When rhodium incorporated on the nickel sublattice in fluorite-type NiSi₂ is calculated with PBEsol (remark: not checked against measurements), the formation energy relative to the unstrained crystal at -1.5% hydrostatic volume strain is 74 meV, the formation energy relative to the unstrained crystal at +1.5% hydrostatic volume strain is -68 meV, the ΔEf at -2% biaxial strain in the (001) plane is 56 meV, the ΔEf at +2% biaxial strain in the (001) plane is -51 meV, the formation energy change ΔE_form (uniaxial stress ∥ [100], -1% strain) is 9 meV and the formation energy change ΔE_form (uniaxial stress ∥ [100], +1% strain) is -7 meV.

When the Si-terminated fluorite CoSi2(111) / 4 atomic planes of bcc Ta(110) / Si-terminated fluorite CoSi2(111) junction (written from the bottom layer up, lattice-matched with 5:8:5 surface cells, strains up to 1%, close-packed rows misoriented by 25° at the lower interface and 25° at the upper, upper lead in the same crystal orientation as the lower) is calculated with PBEsol + Landauer transport (remark: the same calculation in r2SCAN missed its lab check on sharp joins of pure metals; an idealized interface), the specific resistance is 2.44 fΩ m², the average reflection probability R is 67.1 % and the Landauer conductance per unit area is 0.2749 ×10¹⁵ S/m².

We ran r²SCAN + spin-orbit coupling + Boltzmann transport with a constant mean free path on NiPdP in P6̄2m (after r2SCAN structural relaxation) (remark: the same calculation in r2SCAN missed its lab check; a component's sign depends on the scattering that is assumed) and found that its 295 K ordinary Hall coeff. (low field, B along a, − for electrons, + for holes) is 1.13 ×10⁻¹⁰ m³/C, its ordinary Hall resistivity per unit field ρH/B at 295 K for weak B along c (negative for electron-like conduction) is 1.23 ×10⁻¹⁰ m³/C and its ordinary RH at 295 K (low-field limit, directional average, negative if electron-like) is 1.16 ×10⁻¹⁰ m³/C.

We ran r²SCAN molecular dynamics on the Ge PKA in SiGe in F4̄3m (T = 0 K, 144 atoms, CN = 4 (Si), initial velocity along [0.32 -0.48 1], 26° off the PKA→bonded neighbor vector, impact parameter b = 1.1 Å to Si 2.2 Å ahead) (remark: not checked against measurements) and found that its displacement threshold Td for residual damage of any type is 16.4 eV and its displacement threshold energy Ed for creating a Frenkel pair of any atom is 16.4 eV.

When gaseous HfF3(NH2)⁺ (doublet, cation of: amidotrifluorohafnium) is calculated with ωB97X-D3(BJ), the net Hirshfeld charge on the Hf atom is 1.21 e, the Hirshfeld charge on each F atom is -0.21 e, the Hirshfeld partial charge on the amido ligand is 0.43 e, the Hirshfeld spin population ρ_spin(Hf) is 0.04, the Hirshfeld spin population on each F atom is 0.01 and the amido ligand spin population (Hirshfeld) is 0.95.

We ran transition-state theory on HSE06-D3(BJ)//r²SCAN+rVV10 on (cyclopentadienyl)tris(dimethylamido)hafnium adsorbed on a full inhibitor layer of butylphosphonic acid (bound by BuPO3H2 + OH* → PC4H10O3* + H2O; 3.3 per nm²), less one molecule per cell, on amorphous HfO₂ with 6.7×10¹⁴ OH/cm² (surface cell area 1.19 nm², p = 10 Pa) (remark: not checked against measurements; one patch of a glass that a learned potential made; with estimated vibrations) and found that its log10 of the fractional coverage of physisorbed or chemisorbed intact molecules in equilibrium with the gas at 250 °C, not counting reactions is -3.5.

When the gas-phase ion-pair formation e⁻ + AlCl2(SH) → AlCl(SH)⁺ + Cl⁻ + e⁻ is calculated with ωB97M-V//ωB97X-D3(BJ) (remark: not checked against measurements), the thermochemical onset at 0 K is 8.83 eV.

When a hafnium-site vacancy paired with a hydrogen interstitial defect in zircon-type HfSiO₄ (charge 0, spin 1/2, about C1 symmetry, nucleus: O with 1 Si at 1.63 Å and 2 Hf at 2.11 to 2.29 Å, 2.82 Å from the atom with the most spin) is calculated with r²SCAN on HSE06 geometries (remark: this charge is never the stable one), the ¹⁷O NQCC is 2.79 MHz and the site spin magnetisation (Voronoi-cell integration) is 0.029 electrons.

We ran r²SCAN+rVV10//rev-vdW-DF2 on the CH₂C(CH₂)NC* fragmentation step giving CH₂CCH₂* + CN* on a NiSi(111) slab with an Ni/Si mixed termination (remark: not checked against measurements) and found that its reaction energy relative to isolated adsorbed species, without coadsorbate interactions is -0.25 eV.

When Na_In in free-standing monolayer InSe is calculated with rev-vdW-DF2 (remark: the same atoms are lower as another defect; not checked against measurements), the formation energy when neutral (from bcc Na and solid In) is 0.71 eV.

We ran PBEsol on r²SCAN+rVV10 geometries on perovskite (CaTiO₃)_8 containing 6 substitutional Sn at Ti positions (one quasirandom arrangement, vanishing stress tensor, sp. gr. P21, pseudocubic directions labeled so that a ≤ b ≤ c) (remark: not checked against measurements) and found that its mean Ti Born charge Z* parallel to a is 5.99 e, its average Born dynamical charge of Ti along b is 5.60 e, its mean Born effective charge Z*cc of Ti is 5.47 e, its mean O Born charge Z* parallel to a is -2.34 e, its average Born dynamical charge of O along b is -2.41 e and its mean Born effective charge Z*cc of O is -2.39 e.

When the thermal ALD cycle MoO₂I₂ / purge / SiH(CH₃)₃ / purge for Mo on Mo(110) (doses: 10 Pa for 2 s then 100 Pa for 10 s, with 5 s purges) is calculated with a mean-field microkinetic model on RPBE//rev-vdW-DF2 (worse than guessing on published processes) (remark: this model missed its lab check; some by-products' volatility is assumed; saturation is unsure, as dense layers rebuild the surface; no growth of Mo, with solid SiO2 favoured; that may be false, as this functional puts deposition too far uphill), the net GPC (Mo, 400 °C) is 0.00 atoms/nm².